Calculated properties

## Li2PbGeTeS2Se in Cm
MACE-MPA-0 (machine-learned potential) results
remark: doubtful: the cell and its end members may not have kept one structure
Li2PbGeS3Se–Li2PbGeTe3Se mixing energy (Cm endmembers as reference): 15.17 meV atom⁻¹

## monoclinic Li2PbGeTe2SSe in No. 8
optPBE-vdW results
Li2PbGeS3Se–Li2PbGeTe3Se mixing energy (Cm endmembers as reference): 12.62 meV atom⁻¹